Computed values

* perovskite SrTiO3 with 4 Ba for Sr in 8 formula units, one quasi-random cell, (001) film at 0% biaxial strain, space group Cc, pseudocubic axes a ≤ b, single domain at 0 K and fixed strain: PBEsol (remark: the same calculation in r2SCAN+rVV10 missed its lab check; functionals disagree over twofold along one direction; for one orientation of the dopants; the cell is polar, so this may be a frozen ferroelectric's response; omits the quantum motion that keeps real SrTiO3 non-polar) lowest principal value of the static dielectric constant κ 64.1, middle eigenvalue of the static dielectric tensor 134, ε_static (largest eigenvalue) 143
* amorphous HfO2 and amorphous SiO2 between TiN(001) electrodes with 1.7 more O per nm², Hf atom (bonded to 7 O at 2.04 to 2.42 Å; 3.6 Å into the amorphous HfO2 from the electrode's outer plane) in a stack: r2SCAN (remark: one small model of the interface) Bader atomic charge Q_B(Hf) in the electronic ground state 2.70 e
* gas-phase dissociative ionization e⁻ + GaCl2(NMe2) → GaCl2 + NMe2⁺ + 2 e⁻: r²SCAN-D4//ωB97X-D3(BJ) (remark: not checked against measurements; a ground state's spin is unsure; the ion is taken intact, though it has a lower isomer) thermodynamic threshold energy at 0 K 11.51 eV
* MoI3 adsorbed on Si-terminated t-MoSi2(112): detailed balance with unit sticking on optB88-vdW//rev-vdW-DF2 (remark: the same calculation in rev-vdW-DF2 missed its lab check on binding energies) log10(k_d/s⁻¹) for desorption at 200 °C -37.7, log10(k_d/s⁻¹) for desorption at 300 °C -27.9, log10(k_d/s⁻¹) for desorption at 400 °C -21.1